Calculated properties

* titanium dioxide (Fd-3m, #227): GLLB-SC (remark: doubtful) harmonic average of the effective mass of holes over crystal directions 1.659 m_0 [expt.: TiO2 (anatase, I41/amd): hole mass 0.8 m_e]
* Ge4InBi3Te10 (Pm): r²SCAN (remark: doubtful: the gap is so narrow that the bands may be inverted) harmonic average of the effective mass of holes over crystal directions 0.274 m_0
* LiYHfZrO6 (I-4): RPBE harmonic average of the effective mass of holes over crystal directions 1.230 m_0
* ordered Sc<sub>0.5</sub>Ga<sub>0.5</sub>N (P3m1, #156), at 5 gigapascals: revPBE harmonic average of the effective mass of holes over crystal directions 2.253 m_0
* YScAlN<sub>3</sub> (C2/m, #12): GGA-PBEsol harmonic average of the effective mass of holes over crystal directions 0.392 m_0, energy relative to the Imm2 ordering -2.014 meV/atom
* ordered Ge<sub>0.5</sub>Si<sub>0.5</sub>O<sub>2</sub> (F-43m, #216), at 5 gigapascals: GGA-PBE (remark: doubtful) harmonic average of the effective mass of holes over crystal directions 1.710 m_0
* barium stannate (R32, #155): PBE+D3 (remark: doubtful) harmonic average of the effective mass of holes over crystal directions 2.416 m_0
* hafnium germanate (P-4m2, #115), at 16 gigapascals: r²SCAN (remark: doubtful) harmonic average of the effective mass of holes over crystal directions 1.504 m_0
* ordered Hg<sub>0.2</sub>Mg<sub>0.8</sub>Te (I-4, #82): GGA-PBE harmonic average of the effective mass of holes over crystal directions 0.360 m_0
* SrZnSn<sub>2</sub>O<sub>6</sub> (R3, #146), lattice fixed to that of ZnCdSn<sub>2</sub>O<sub>6</sub>: GGA-PBEsol (remark: doubtful) harmonic average of the effective mass of holes over crystal directions 1.652 m_0
* Pb<sub>4</sub>HgS<sub>5</sub> (I-4m2, #119): TPSS (remark: doubtful) harmonic average of the effective mass of holes over crystal directions 0.771 m_0
* 2H-copper gallium oxide (P6<sub>3</sub>/mmc, #194), biaxial ε<sub>∥</sub> = +1%, (0001) plane: GGA-PBEsol (remark: doubtful) harmonic average of the effective mass of holes over crystal directions 3.247 m_0
* ordered Cd<sub>0.25</sub>Mg<sub>0.25</sub>Zn<sub>0.5</sub>Se (P-42m, #111), +2.4% biaxial strain in (110), no Poisson relaxation: SCAN harmonic average of the effective mass of holes over crystal directions 0.320 m_0
* Sc<sub>2</sub>B<sub>3</sub>N<sub>5</sub> (Fmm2, #42): rev-vdW-DF2 harmonic average of the effective mass of holes over crystal directions 1.328 m_0
* LaFe<sub>3</sub>B<sub>4</sub>O<sub>12</sub> (R32, #155): GGA-PBEsol (remark: not the ground state; doubtful) harmonic average of the effective mass of holes over crystal directions 2.991 m_0
* ordered Mg<sub>0.25</sub>Zn<sub>0.75</sub>O (P3m1, #156), -0.8% [1-100] uniaxial strain: LDA harmonic average of the effective mass of holes over crystal directions 0.666 m_0, energy difference ΔE with respect to the unstrained lattice 0.314 meV/atom, axial stress under uniaxial loading (tensile positive) -0.993 GPa
* half-Heusler TaFeSb (F-43m, #216): GGA-PBEsol harmonic average of the effective mass of holes over crystal directions 0.926 m_0, G<sub>VRH</sub> 97.20 GPa, Hill-averaged Young's modulus 249.6 GPa, elastic modulus C<sub>11</sub> 355.2 GPa, elastic modulus C<sub>12</sub> 111.1 GPa
* TiSi<sub>3</sub>C<sub>4</sub> (P3m1, #156), -4.5% axial strain along [11-20] at fixed cross-section: LDA harmonic average of the effective mass of holes over crystal directions 0.803 m_0, energy difference ΔE with respect to the unstrained lattice 31.67 meV/atom, axial stress under uniaxial loading (tensile positive) -21.62 GPa
* lithium calcium germanate (I-42m, #121), biaxial ε<sub>∥</sub> = -0.5%, (001) plane: PW91 (remark: doubtful) harmonic average of the effective mass of holes over crystal directions 1.861 m_0
* ordered Ge<sub>1.5</sub>SnSi<sub>0.5</sub>N<sub>4</sub> (Pm, #6), +3% axial strain along [100] at fixed cross-section: GGA-PBEsol (remark: doubtful) harmonic average of the effective mass of holes over crystal directions 2.964 m_0, energy difference ΔE with respect to the unstrained lattice 8.046 meV/atom
* HfTiO4 (Pmc21), -0.75% biaxial strain in the (100) plane: r2SCAN+D3(BJ)-ATM harmonic average of the effective mass of holes over crystal directions 3.842 m_0
* CsBa<sub>2</sub>PI<sub>2</sub> (P-6m2, #187): RPBE (remark: doubtful) harmonic average of the effective mass of holes over crystal directions 2.129 m_0
* Ti2GeO6 (C2): GGA-PBEsol (remark: doubtful) harmonic average of the effective mass of holes over crystal directions 2.748 m_0
* ordered Ge<sub>0.2</sub>Si<sub>0.8</sub>C (I-4m2, #119): GFN1-xTB (tight binding) harmonic average of the effective mass of holes over crystal directions 0.687 m_0